crystal	system	method	remark	Hf 4f7/2 core-level binding energy (CLBE, from the surface's pre-adsorption vacuum level, aligned to one measured peak) [eV]
hydroxylated (-111) facet of m-HfO$_2$ bearing 2.3 terminal and 2.3 bridging OH groups plus 2.3 adsorbed H$_2$O per nm²	surface Hf atom (bonded to 6 O, and to O of the adsorbate; 2.0 Å below the adsorbate-free surface's top heavy atom) beside intact adsorbed EtOH, surface coverage 0.76 nm⁻²	r2SCAN ΔSCF on r2SCAN+rVV10 geometries	its lab check passed, but had no case like this; its calibration, in a metal, may not carry over; less sure for a transition metal in a compound	21.11